Relaxed structures from a DFT study of Mn on In's site at the P core of the perfect 60° dislocation in InP (F-43m)

They can include metastable forms and reference structures, such as a clean host or a free molecule. Learned potentials proposed many of the starting structures, and made any amorphous part.

The defect in the dipole's cell (In287MnP288, charge -2, net moment 4 μB), relaxed in r2SCAN:
576
Lattice="19.6787 -20.5315 -0.9592 23.5939 20.5315 0.4259 0 0 16.707" pbc="T T T"
P 23.936 -3.85 -0.061
In 19.049 -2.975 -0.066
In 26.348 -2.987 -0.057
P 16.709 -3.882 0.046
P 21.714 -7.26 0.125
P 29.093 -7.191 0.137
In 24.121 -6.411 0.091
P 31.583 -3.566 0.081
P 21.517 -17.534 0.21
In 23.98 -16.664 0.203
P 24.144 -14.095 0.224
In 26.599 -13.268 0.228
P 26.649 -10.676 0.192
In 21.782 -9.821 0.201
In 29.087 -9.807 0.216
In 16.908 -6.418 0.209
In 31.521 -6.22 0.188
P 11.424 -0.64 0.228
In 16.802 -16.688 0.269
P 16.951 -14.133 0.339
In 19.346 -13.247 0.263
P 19.381 -10.69 0.262
In 14.624 -9.855 0.399
P 14.554 -7.326 0.41
In 12.066 -3.083 0.448
In 34.214 -2.884 0.396
P 12.246 -10.72 0.538
In 9.828 -6.616 0.644
P 42.155 -0.471 0.576
In 37.489 0.421 0.593
P 35.029 -0.417 0.66
P 7.412 -7.333 0.77
P 9.806 -4.131 0.801
P 38.001 2.947 0.77
In 5.359 -2.926 0.934
In 35.855 7.294 0.894
In 33.442 4.055 0.952
P 33.439 6.565 1.013
P 6.05 -0.449 1.139
In 1.33 0.464 1.102
P 31.075 3.216 1.135
In 31.017 10.683 1.114
In 8.581 0.435 1.161
P 9.272 2.907 1.188
In 28.655 7.363 1.203
P 28.615 9.886 1.222
Mn 11.776 3.611 1.293
P 11.777 6.172 1.255
P 26.31 6.418 1.315
In 14.146 7.185 1.319
P 14.208 9.815 1.255
P 21.486 9.807 1.344
In 16.639 10.662 1.323
In 23.882 10.688 1.313
P 16.727 13.248 1.322
P 23.952 13.246 1.348
In 26.344 14.156 1.303
P 16.85 2.955 1.444
In 26.453 3.87 1.372
P 19.114 6.383 1.384
In 21.515 7.243 1.375
In 19.171 14.087 1.364
P 19.405 16.649 1.427
P 26.545 16.703 1.395
In 21.861 17.544 1.435
P 14.91 -0.553 1.471
P 24.108 2.957 1.477
In 19.252 3.815 1.475
In 17.248 0.407 1.63
P 22.158 -0.467 1.722
P 29.314 -0.424 1.703
In 24.522 0.422 1.71
In 31.456 0.816 1.85
P 20.282 -3.854 2.042
In 22.664 -2.992 2.001
P 27.682 -3.805 2.068
In 15.496 -2.992 2.114
In 30.125 -2.886 2.105
P 25.377 -7.249 2.191
In 20.489 -6.404 2.207
In 27.801 -6.381 2.208
P 17.937 -17.573 2.349
In 20.356 -16.664 2.304
P 20.526 -14.105 2.346
In 22.947 -13.239 2.311
P 22.995 -10.671 2.29
P 30.28 -10.731 2.317
In 25.42 -9.824 2.272
P 18.11 -7.281 2.297
P 32.731 -7.164 2.301
In 15.801 -13.247 2.438
In 18.189 -9.828 2.355
In 35.203 -6.393 2.446
P 15.808 -10.707 2.476
In 13.364 -6.482 2.511
P 13.222 -3.965 2.517
P 35.397 -3.817 2.493
In 11.051 -9.914 2.644
In 37.912 -2.996 2.559
P 11.017 -7.407 2.714
P 38.591 -0.495 2.676
In 41.033 0.427 2.669
In 34.027 0.649 2.794
In 6.288 -6.438 2.877
In 8.78 -3.164 2.915
In 36.933 3.9 2.873
P 6.378 -3.905 3.001
P 34.543 3.14 3.017
P 37.009 6.432 2.966
In 32.253 7.369 3.118
P 2.455 -0.429 3.188
In 4.927 0.464 3.22
In 8.01 3.778 3.238
In 29.918 4.059 3.232
P 32.22 9.883 3.185
P 9.533 -0.726 3.268
P 13.12 2.867 3.31
P 5.481 2.992 3.25
P 8.117 6.372 3.278
P 29.857 6.572 3.28
In 10.596 7.167 3.293
In 13.004 10.74 3.324
In 27.443 10.733 3.322
In 13.553 0.319 3.425
P 15.447 6.358 3.418
In 25.113 7.275 3.406
P 17.861 9.802 3.417
P 25.068 9.827 3.395
In 20.278 10.659 3.432
P 27.481 13.27 3.379
In 22.779 14.11 3.443
P 27.647 3.006 3.466
In 15.521 3.76 3.503
P 22.734 6.391 3.466
In 17.862 7.222 3.46
P 20.364 13.226 3.45
P 23.011 16.666 3.517
In 25.431 17.592 3.495
P 20.516 2.963 3.582
In 22.895 3.835 3.553
P 18.538 -0.461 3.761
P 25.756 -0.471 3.831
In 20.909 0.419 3.775
In 28.084 0.489 3.753
P 23.936 -3.851 4.115
In 19.05 -2.975 4.11
In 26.347 -2.987 4.12
P 16.709 -3.883 4.218
P 21.714 -7.26 4.301
P 29.094 -7.192 4.314
In 24.121 -6.411 4.268
P 31.584 -3.566 4.258
P 21.519 -17.534 4.388
In 16.803 -16.688 4.447
In 23.981 -16.662 4.377
P 24.144 -14.093 4.4
In 26.598 -13.268 4.396
In 19.346 -13.246 4.44
P 19.381 -10.689 4.439
P 26.648 -10.677 4.368
In 21.782 -9.821 4.377
In 29.085 -9.808 4.389
In 16.908 -6.419 4.384
In 31.521 -6.22 4.365
P 11.43 -0.63 4.402
P 16.951 -14.133 4.516
In 14.624 -9.854 4.576
P 14.553 -7.325 4.586
In 12.068 -3.077 4.625
In 34.216 -2.884 4.573
P 12.246 -10.72 4.715
In 9.829 -6.612 4.82
P 42.154 -0.47 4.753
P 35.034 -0.418 4.838
In 37.493 0.421 4.77
P 7.414 -7.331 4.947
P 38.001 2.947 4.947
P 9.807 -4.125 4.975
In 5.362 -2.928 5.107
In 33.44 4.055 5.129
In 35.855 7.294 5.07
P 33.439 6.566 5.189
P 6.052 -0.447 5.313
In 8.593 0.393 5.329
In 1.33 0.465 5.279
P 31.074 3.217 5.31
In 31.018 10.685 5.29
P 9.226 2.903 5.357
In 11.832 3.588 5.408
P 11.776 6.246 5.423
In 28.655 7.363 5.38
P 14.208 9.82 5.43
P 28.616 9.887 5.399
In 26.454 3.87 5.548
P 26.311 6.419 5.492
In 14.186 7.197 5.488
P 21.486 9.807 5.52
In 16.642 10.664 5.498
In 23.883 10.689 5.49
P 16.727 13.249 5.498
P 23.952 13.247 5.524
In 19.171 14.087 5.541
In 26.344 14.156 5.479
P 14.92 -0.56 5.64
P 16.86 2.95 5.619
P 19.114 6.383 5.558
In 21.516 7.244 5.551
P 19.405 16.649 5.604
P 26.547 16.704 5.571
In 21.861 17.544 5.612
P 24.108 2.957 5.653
In 19.261 3.816 5.652
In 17.258 0.401 5.809
P 22.159 -0.468 5.898
P 29.312 -0.425 5.879
In 24.523 0.422 5.886
In 31.457 0.813 6.012
P 20.282 -3.854 6.218
P 27.682 -3.806 6.245
In 22.665 -2.992 6.178
In 15.502 -3.001 6.289
In 30.125 -2.886 6.281
In 25.419 -9.825 6.448
P 25.377 -7.249 6.368
In 20.489 -6.404 6.383
In 27.8 -6.382 6.385
P 17.938 -17.573 6.526
In 20.357 -16.663 6.481
P 20.527 -14.104 6.523
In 22.947 -13.238 6.488
P 22.994 -10.671 6.467
P 30.28 -10.73 6.493
In 18.189 -9.828 6.531
P 18.11 -7.281 6.473
P 32.731 -7.166 6.478
In 15.801 -13.246 6.615
In 35.203 -6.393 6.623
P 15.808 -10.706 6.652
In 13.364 -6.481 6.687
P 13.223 -3.963 6.694
P 35.397 -3.817 6.67
In 37.912 -2.997 6.736
In 11.05 -9.913 6.82
In 41.033 0.427 6.847
P 11.017 -7.405 6.89
P 38.591 -0.495 6.854
In 34.023 0.649 6.968
In 36.932 3.9 7.05
In 6.288 -6.439 7.053
In 8.78 -3.172 7.092
P 37.009 6.432 7.143
P 6.376 -3.905 7.178
P 34.543 3.139 7.193
In 32.253 7.369 7.295
P 2.458 -0.428 7.364
In 4.93 0.463 7.396
P 5.487 2.993 7.424
In 8.007 3.79 7.442
In 29.919 4.057 7.409
P 32.219 9.884 7.362
P 9.531 -0.732 7.454
P 8.111 6.378 7.457
P 29.858 6.57 7.456
In 10.58 7.175 7.499
In 13.006 10.74 7.503
In 27.442 10.733 7.499
In 13.564 0.261 7.606
P 13.14 2.838 7.563
P 27.647 3.006 7.643
P 15.451 6.363 7.6
P 22.734 6.391 7.643
In 17.871 7.224 7.638
In 25.114 7.275 7.583
P 17.861 9.803 7.594
P 25.068 9.828 7.572
In 20.28 10.66 7.609
P 20.364 13.226 7.627
P 27.481 13.27 7.556
In 22.78 14.11 7.62
In 15.555 3.772 7.676
In 22.897 3.835 7.73
P 23.012 16.667 7.693
In 25.433 17.592 7.67
P 20.518 2.962 7.76
P 18.542 -0.463 7.94
In 28.085 0.489 7.931
P 25.756 -0.47 8.008
In 20.914 0.419 7.952
P 23.936 -3.851 8.292
In 19.052 -2.978 8.288
In 26.348 -2.987 8.297
In 24.121 -6.411 8.445
P 16.712 -3.885 8.396
P 31.582 -3.568 8.434
P 26.647 -10.676 8.545
P 21.714 -7.26 8.478
P 29.093 -7.194 8.49
In 31.521 -6.221 8.542
P 21.522 -17.533 8.563
In 16.802 -16.688 8.623
In 23.985 -16.662 8.556
P 24.143 -14.093 8.577
In 26.595 -13.265 8.583
In 19.346 -13.246 8.617
P 19.381 -10.689 8.615
In 21.781 -9.821 8.554
In 29.085 -9.809 8.57
In 16.909 -6.422 8.562
P 11.426 -0.635 8.588
P 16.951 -14.133 8.692
In 34.214 -2.885 8.75
In 14.624 -9.854 8.752
P 14.553 -7.325 8.762
In 12.066 -3.086 8.806
P 12.246 -10.719 8.891
P 42.157 -0.471 8.929
In 37.489 0.421 8.947
In 9.829 -6.615 8.997
P 35.029 -0.418 9.014
P 7.413 -7.331 9.124
P 38 2.947 9.123
P 9.804 -4.128 9.154
In 35.855 7.294 9.247
In 5.361 -2.93 9.285
In 33.441 4.055 9.305
P 33.439 6.566 9.366
P 6.047 -0.447 9.493
In 8.585 0.385 9.514
In 1.332 0.465 9.456
P 9.219 2.899 9.547
P 31.075 3.218 9.488
In 31.017 10.684 9.467
In 11.806 3.599 9.636
P 11.775 6.249 9.611
In 28.655 7.363 9.556
P 14.208 9.82 9.609
P 28.616 9.887 9.576
In 26.454 3.87 9.726
P 19.115 6.383 9.737
P 26.31 6.419 9.668
In 14.19 7.2 9.674
In 21.517 7.244 9.728
P 21.486 9.807 9.698
In 16.644 10.664 9.677
In 23.883 10.689 9.667
P 16.727 13.249 9.676
P 23.952 13.247 9.701
In 19.172 14.087 9.718
In 26.344 14.156 9.656
P 26.546 16.704 9.748
P 14.923 -0.561 9.825
P 16.858 2.95 9.8
P 24.109 2.957 9.831
In 19.263 3.816 9.83
P 19.406 16.649 9.78
In 21.862 17.544 9.788
In 17.263 0.399 9.986
P 22.16 -0.468 10.076
P 29.314 -0.424 10.056
In 24.524 0.422 10.064
In 31.457 0.816 10.196
P 20.283 -3.855 10.397
P 27.682 -3.805 10.421
In 22.666 -2.993 10.355
P 25.377 -7.249 10.545
In 15.503 -3.006 10.467
In 30.125 -2.886 10.458
P 22.994 -10.67 10.644
In 25.419 -9.824 10.628
In 20.49 -6.405 10.561
In 27.801 -6.382 10.562
P 17.937 -17.573 10.701
In 20.356 -16.663 10.656
P 20.526 -14.104 10.699
In 22.947 -13.237 10.667
P 30.28 -10.731 10.672
In 18.19 -9.828 10.709
P 18.111 -7.281 10.651
P 32.731 -7.165 10.655
In 15.801 -13.247 10.791
P 15.808 -10.707 10.828
In 35.203 -6.393 10.801
P 35.397 -3.817 10.846
In 13.364 -6.484 10.865
P 13.223 -3.965 10.874
In 37.912 -2.997 10.913
In 11.051 -9.913 10.997
P 38.591 -0.495 11.029
In 41.033 0.427 11.022
P 11.017 -7.406 11.068
In 34.025 0.649 11.146
In 6.287 -6.44 11.231
In 36.932 3.9 11.226
In 8.777 -3.173 11.273
P 37.009 6.432 11.319
P 6.375 -3.906 11.356
P 34.542 3.139 11.37
P 2.458 -0.428 11.541
In 32.253 7.369 11.472
P 32.22 9.884 11.539
P 9.526 -0.733 11.636
In 4.93 0.463 11.58
P 5.487 2.993 11.604
In 8.006 3.789 11.643
In 29.918 4.059 11.585
P 8.111 6.377 11.637
P 29.857 6.572 11.633
In 10.58 7.174 11.697
P 25.068 9.827 11.749
In 13.006 10.74 11.685
In 27.442 10.732 11.676
P 27.48 13.269 11.733
In 13.568 0.261 11.794
P 13.138 2.838 11.757
P 27.648 3.007 11.82
P 15.45 6.363 11.782
P 22.734 6.391 11.82
In 17.871 7.224 11.818
In 25.114 7.275 11.76
P 17.861 9.803 11.772
In 20.28 10.66 11.787
P 20.364 13.226 11.804
In 22.779 14.11 11.797
In 25.433 17.592 11.848
P 20.517 2.963 11.938
In 15.554 3.772 11.861
In 22.897 3.835 11.907
P 23.012 16.667 11.87
P 18.541 -0.462 12.119
In 20.913 0.419 12.13
In 28.085 0.489 12.107
P 25.757 -0.47 12.185
P 23.936 -3.851 12.469
In 19.052 -2.977 12.465
In 26.348 -2.987 12.474
In 24.121 -6.411 12.622
P 16.711 -3.884 12.576
P 31.583 -3.566 12.611
P 21.518 -17.534 12.739
In 23.979 -16.661 12.735
P 26.648 -10.676 12.723
In 21.782 -9.821 12.731
P 21.714 -7.261 12.655
P 29.094 -7.192 12.667
In 16.909 -6.42 12.74
In 31.521 -6.22 12.72
In 16.803 -16.688 12.799
P 24.144 -14.093 12.754
In 26.598 -13.267 12.769
In 19.346 -13.246 12.794
P 19.381 -10.689 12.793
In 29.085 -9.808 12.751
P 11.424 -0.636 12.764
P 16.951 -14.133 12.869
In 14.625 -9.856 12.929
P 14.555 -7.327 12.938
In 34.216 -2.884 12.926
In 12.064 -3.086 12.986
P 12.246 -10.72 13.068
P 42.154 -0.47 13.106
In 37.492 0.421 13.123
In 9.828 -6.615 13.175
P 35.033 -0.418 13.191
P 7.412 -7.332 13.301
P 9.802 -4.128 13.335
P 38.001 2.947 13.3
In 35.855 7.294 13.424
In 5.36 -2.928 13.464
In 33.441 4.055 13.482
P 33.439 6.566 13.543
In 1.329 0.465 13.633
In 31.017 10.683 13.644
P 6.051 -0.448 13.672
In 8.592 0.392 13.702
P 9.226 2.902 13.737
P 31.074 3.217 13.664
In 28.655 7.362 13.733
P 11.775 6.244 13.797
P 26.31 6.418 13.845
P 14.208 9.82 13.788
P 28.615 9.886 13.753
In 23.883 10.689 13.843
In 26.344 14.156 13.833
In 11.833 3.586 13.868
In 26.454 3.87 13.902
P 19.114 6.384 13.916
In 14.185 7.198 13.86
In 21.516 7.244 13.906
P 21.486 9.807 13.875
In 16.642 10.664 13.856
P 16.727 13.249 13.853
P 23.952 13.246 13.878
In 19.171 14.087 13.895
P 26.546 16.704 13.925
P 14.916 -0.555 14.012
P 16.855 2.954 13.983
P 24.108 2.957 14.008
In 19.259 3.817 14.008
P 19.405 16.649 13.957
In 21.862 17.544 13.965
P 29.312 -0.424 14.233
In 17.256 0.404 14.162
In 24.524 0.422 14.241
P 22.159 -0.467 14.253
In 31.456 0.814 14.37
In 22.665 -2.992 14.532
P 20.283 -3.854 14.574
P 27.682 -3.805 14.598
In 15.499 -2.999 14.646
In 30.125 -2.886 14.635
P 25.377 -7.249 14.722
In 20.489 -6.404 14.738
In 27.801 -6.381 14.738
In 20.356 -16.664 14.834
In 22.947 -13.239 14.844
P 22.995 -10.671 14.821
P 30.28 -10.732 14.848
In 25.42 -9.824 14.804
P 18.11 -7.281 14.828
P 32.731 -7.164 14.831
P 17.937 -17.573 14.878
P 20.526 -14.105 14.876
In 18.19 -9.828 14.885
In 15.801 -13.247 14.968
P 15.808 -10.707 15.006
In 13.365 -6.487 15.041
In 35.203 -6.393 14.978
P 13.225 -3.97 15.048
P 35.397 -3.816 15.023
In 37.912 -2.996 15.09
In 11.05 -9.915 15.173
P 11.017 -7.408 15.244
P 38.59 -0.494 15.207
In 41.032 0.426 15.2
In 34.024 0.649 15.321
In 6.286 -6.44 15.408
In 36.933 3.9 15.403
P 6.372 -3.908 15.534
In 8.773 -3.17 15.453
P 34.543 3.139 15.546
P 37.009 6.432 15.496
In 32.253 7.368 15.649
P 2.455 -0.429 15.718
P 32.219 9.883 15.716
P 9.518 -0.734 15.824
In 4.927 0.464 15.756
P 5.479 2.992 15.777
In 8.006 3.778 15.843
In 29.919 4.057 15.763
P 8.117 6.372 15.814
P 29.858 6.57 15.81
In 10.596 7.166 15.901
In 25.113 7.275 15.937
P 17.861 9.802 15.949
P 25.067 9.827 15.926
In 13.004 10.74 15.864
In 27.442 10.732 15.853
P 27.48 13.269 15.909
In 13.548 0.316 15.962
P 13.1 2.866 16.018
P 27.647 3.006 15.997
In 15.509 3.761 16.032
P 15.446 6.36 15.962
P 22.734 6.391 15.997
In 17.862 7.222 15.995
In 20.278 10.659 15.964
P 20.364 13.226 15.981
In 22.779 14.11 15.974
P 23.011 16.666 16.046
In 25.432 17.592 16.025
P 20.516 2.963 16.115
In 22.895 3.835 16.083
P 18.538 -0.46 16.294
In 20.909 0.42 16.306
In 28.085 0.49 16.285
P 25.757 -0.47 16.362
